Computed values

alpha-gallium nitride, Ir_Ga, charge -1, spin 3/2, about C3v symmetry, nucleus: Ga with 4 N at 1.90 to 1.96 Å, 3.19 Å from the atom with the most spin, mean of 6 alike by PBEsol on HSE06 geometries (remark: the isotropic part lacks core polarization) => isotropic hyperfine parameter a(⁶⁹Ga) 2.32 MHz, axial hyperfine coupling constant b of ⁶⁹Ga (with A∥ = a + 2b) 0.84 MHz
β-Ga2O3 (C2/m), Ca on Ga's site, charge 0, spin 1/2, on the Ga site with 6 O at a mean 2.00 Å, about C1 symmetry, nucleus: Ga with 4 O at 1.81 to 1.91 Å, 1.91 Å from the atom with the most spin by DD-PBE0 on HSE06 geometries (remark: the isotropic part lacks core polarization) => isotropic hyperfine parameter a(⁶⁹Ga) -73.3 MHz, axial hyperfine coupling constant b of ⁶⁹Ga (with A∥ = a + 2b) 1.97 MHz